Formula	Space group	Case	Method	Result
K₆HgBr₈	No. 148	-	r2SCAN+rVV10	nearest-neighbour bond length d(Hg–Br) 2.85 Å; nearest-neighbour bond length d(K–Br) 3.26 Å
NaTl₂PaS₄	No. 10	-	r2SCAN+rVV10	EFG V_zz (Na) -0.33 ×10²¹ V/m²; η_Q(Na) 0.84; Na quadrupolar coupling magnitude 0.835 MHz; highest-frequency Na NQR line 0.464 MHz; EFG V_zz (Pa) 25.8 ×10²¹ V/m²; η_Q(Pa) 0.76
YMgAgAl	No. 216	-	r2SCAN meta-GGA	R(450 nm) 48 %; R(550 nm) 42 %; R(633 nm) 50 %; R(650 nm) 51 %
Pb₅Ga₃F₁₉	No. 108	-	r2SCAN + SOC	valence-band spin splitting Δ_v 0.00 meV; energy separation of the spin-split conduction bands 18 meV
Ni₂Rh₃Cu	No. 15	-	r2SCAN meta-GGA	nearest-neighbour bond length d(Rh–Cu) 2.54 Å; nearest-neighbour bond length d(Ni–Rh) 2.56 Å
Mn₆Ga₂C	No. 123	-	r2SCAN meta-GGA	perceptual lightness L* 75; redness (a*) -2; color parameter b* 4; metric chroma C*_ab 4
Y₂Pd	No. 62	-	r2SCAN meta-GGA	spectral extent of optical hyperbolicity 0.00 eV; mean imaginary part of the interband dielectric function from 800 to 2500 nm 27
NpAm₄O₁₀	No. 139	-	r2SCAN meta-GGA	Np 6d PDOS at E_F (states/eV/Np atom) 0.026; Np 5f PDOS at E_F (states/eV/Np atom) 0.94; Am 6d PDOS at E_F (states/eV/Am atom) 0.039; Am 5f PDOS at E_F (states/eV/Am atom) 1.43; O 2p PDOS at E_F (states/eV/O atom) 0.22
VRhIr₂	No. 38	193Ir Mössbauer effect	r2SCAN meta-GGA	average isomer shift relative to Ir metal 0.88 mm/s
KSrZnF6	Imma	-	HSE06 hybrid DFT	computed band-gap energy 2.0 eV
AcPuO₅H	No. 15	-	r2SCAN shifted to the HSE06 gap	RI (long-wavelength limit) 2.08; ε_inf 4.31; RI at 589 nm 2.16; zero-frequency electronic birefringence Δn(0) 0.152; refractive-index anisotropy at 589 nm 0.179; E_onset (direct absorption, α = 1/μm) 2.76 eV
CuTaSe3	Pnma	-	r2SCAN meta-GGA	hole eff. mass (a direction) 0.52 m_e; hole effective mass along b 1.2 m_e; m_h* along c 1.8 m_e
MnIn₃O₆	No. 148	-	r2SCAN+U	∂E_g/∂p -5.1 meV/GPa; computed band gap volume deformation potential 0.84 eV; d(log moment)/d(log volume) 0.20; inverse volume compressibility 166 GPa
IrAsP	No. 4	-	r2SCAN meta-GGA	elastic constant C11 352 GPa; elastic constant C12 84.4 GPa; elastic constant C13 93.5 GPa; elastic constant C22 446 GPa; elastic constant C23 79.9 GPa; elastic constant C33 378 GPa
YRh₄Sn₆	No. 121	-	r2SCAN meta-GGA	real part of the dielectric function at 633 nm 14; imaginary part of the dielectric constant at a wavelength of 633 nm 18
CaLa₄Ga₅	No. 123	-	r2SCAN meta-GGA	formation enthalpy -0.6 eV atom⁻¹